First-principles data

H-terminated Si(001)-(2×1), reaction SiH4(g) + H* → SiH3* + H2(g) (exchange with a surface group; the molecule's Si atom gives one of its own H atoms to the leaving group, and takes the surface's) at a surface Si atom, periodic surface cell, 2.36 nm² by transition-state theory on r2SCAN+rVV10 (remark: not checked against measurements) -> log10 of the reaction rate per free site in s⁻¹ from the gas at 1 Torr and 400 °C -11.2, log10 of the reaction rate per free site in s⁻¹ from the gas at 1 Torr and 600 °C -7.3, log10 of the reaction rate per free site in s⁻¹ from the gas at 1 Torr and 800 °C -4.8, log10 of the reaction rate per free site in s⁻¹ from the gas at 1 Torr and 1000 °C -3.0
Si₀.₅Ge₀.₅(100)-2×1 with one H saturating the dangling bond of each dimer atom, etch step (*Ge)2(*GeH)Si(OH) + H2O(g) → (*Ge)2Si(OH)2 + *GeH2 (H2O breaking the Si-Ge dimer bond), 1.22 nm² slab cell, reaction at the Si with starting bonds of 1.66 Å to O and 2.39, 2.39 and 2.46 Å to Ge, of which the 2.46 Å one is cleaved by transition-state theory on HSE06-D3(BJ)//r2SCAN+rVV10 (remark: r2SCAN+rVV10 missed its lab check on barriers; one random arrangement of the alloy) -> log10 of the reaction rate per free site in s⁻¹ from the gas phase at 1 Torr and 25 °C -11.7, log10 of the reaction rate per free site in s⁻¹ from the gas phase at 1 Torr and 250 °C -5.8, log10 of the reaction rate per free site in s⁻¹ from the gas phase at 1 Torr and 600 °C -2.5, log10 of the rate constant in s⁻¹ for reaction from the adsorbed state at 25 °C -8.3, log10 of the rate constant in s⁻¹ for reaction from the adsorbed state at 250 °C 0.4, log10 of the rate constant in s⁻¹ for reaction from the adsorbed state at 600 °C 5.0
amorphous SiO₂ slab with an areal density of 4.1 OH per nm², etch step (*O)3Si(OH) + H2O(g) → (*O)2Si(OH)2 + *OH (H2O breaking the Si-O back bond), Si site with initial Si–O bond lengths of 1.60, 1.63, 1.64 and 1.64 Å, cell area 1.45 nm² by transition-state theory on RPBE//r2SCAN+rVV10 (remark: r2SCAN+rVV10 missed its lab check on barriers; a higher saddle may lie on the way; one patch of a glass that a learned potential made; one site of one small amorphous model; the surface is metastable, as it has a lower form) -> log10 of the reaction rate per free site (s⁻¹) from the gas at 1 Torr and 25 °C -22.2, log10 of the reaction rate per free site (s⁻¹) from the gas at 1 Torr and 250 °C -12.0, log10 of the reaction rate per free site (s⁻¹) from the gas at 1 Torr and 600 °C -6.4, log10 of the rate constant (s⁻¹) from the adsorbed state at 25 °C -14.1
Ge(100)-(2×1):H with one H per dimer atom, etch step (*Ge)2(*GeH)GeH + HCl(g) → (*Ge)2GeHCl + *GeH2 (HCl breaking the Ge-Ge dimer bond), supercell cross-section 1.28 nm² by transition-state theory on RPBE//r2SCAN+rVV10 (remark: r2SCAN+rVV10 missed its lab check on barriers; a lower path may exist) -> log10 of the reaction rate per free site in s⁻¹ from the gas phase at 1 Torr and 25 °C -23.1, log10 of the reaction rate per free site in s⁻¹ from the gas phase at 1 Torr and 250 °C -11.8, log10 of the reaction rate per free site in s⁻¹ from the gas phase at 1 Torr and 600 °C -5.6
amorphous HfO2 with 6.7 F per nm², ligand transfer F* + SiCl2(CH3)2 → Cl* + SiFCl(CH3)2, which hands Cl to a top Hf atom (originally bonded to 5 F and 1 O), 1.19 nm² cell by transition-state theory on HSE06-D3(BJ)//r2SCAN+rVV10 (remark: r2SCAN+rVV10 missed its lab check on barriers; a higher saddle may lie on the way; one patch of a glass that a learned potential made; the barrier may be largely the molecule's release from another site; the surface is metastable, as it has a lower form) -> log10 of the reaction rate per free site (s⁻¹) from the gas at 1 Torr and 250 °C -2.2, log10 of the reaction rate per free site (s⁻¹) from the gas at 1 Torr and 350 °C -1.8, log10 of the rate constant (s⁻¹) from the adsorbed state at 150 °C -3.8, log10 of the rate constant (s⁻¹) from the adsorbed state at 250 °C -0.9, log10 of the rate constant (s⁻¹) from the adsorbed state at 350 °C 1.1